DFT results

Formula	Symmetry	Case	Functional	Remark	Result
gaseous tricarbonyl(1,3-cyclohexadiene)ruthenium (Ru(chd)(CO)3)	-	C atom (bonded to O and Ru; one of 3 alike), isolated molecule	r2SCAN+rVV10	-	d_C-O 1.15 Å; d_C-Ru 1.91 Å
biaxially strained Cl-covered Si(001)-(2×1), ε = +3.0%	-	reaction Sn (second layer) + Si (top layer) → Sn (top layer) + Si (second layer) (direct exchange between the top two layers; the two bonded atoms swap places directly, with no adatom or vacancy to help), 2.51 nm² cell	transition-state theory on r2SCAN+rVV10	not checked against measurements	log10 of the rate coefficient for crossing the barrier, in s⁻¹, at 400 °C -11.6; log10 of the rate coefficient for crossing the barrier, in s⁻¹, at 600 °C -5.8; log10 of the rate coefficient for crossing the barrier, in s⁻¹, at 800 °C -2.2; log10 of the rate coefficient for crossing the barrier, in s⁻¹, at 1000 °C 0.3
one Al atom on free-standing pristine monolayer 1H-WSe2, at 4% biaxial tension	-	at the transition state for passing through	r2SCAN+rVV10	-	deformation energy of the sheet 3.56 eV
free pair of neutral calcium and tin atoms	-	lowest electronic state found, head-on collision, by centre-of-mass energy	scalar-relativistic LDA	not checked against measurements	classical turning point at 1000 eV 0.601 Å; classical turning point at 3000 eV 0.4097 Å
P42/nmc-phase Hf₀.₅Zr₀.₅O₂ whose cation sites are 9.38% Cd and whose O sites are 4.69% vacant, the vacancies compensating the dopant	-	stress-free, one quasi-random Zr15Hf14Cd3O61 cell	HSE06 on r2SCAN+rVV10 geometries	not checked against measurements; the polar phase is strongly distorted; a more distorted form of the stress-free polar phase is lower; the tetragonal cell is distorted, and is tetragonal only on average	ΔE_HOMO relative to the polar Pca2_1 phase, aligned at the anions -0.14 eV; lowest unoccupied level relative to that of the polar Pca21 phase, aligned at the anions -0.12 eV
CHCHCHCHCH adsorbed on Rh(111) already carrying 3.0 I adatoms per square nanometre	-	1.01 nm² cell	rev-vdW-DF2	this method missed its lab check on clean surfaces	ΔE_form (ref. CH₄(g) and H₂(g)) 4.25 eV; E_ads − E_ads(clean surface), positive if weaker 0.29 eV
HCl on an AlN(0001) slab with OH on three out of four top Al atoms and H₂O on the others	-	coverage 1.00 per nm², intact	HSE06-D3//r2SCAN+rVV10	not checked against measurements; the slab has an unscreened polarization field; the surface is metastable, as it has a lower form; at best metastable, as a reacted form is lower in r2SCAN+rVV10	adsorption energy (negative if bound) -0.21 eV
ZrF₄ bulk	C2/c	etch reaction ZrF4(s) + CH3OH(g) → ZrF3(OCH3)(g) + HF(g)	r2SCAN+rVV10	-	overall energy of reaction per atom etched 2.97 eV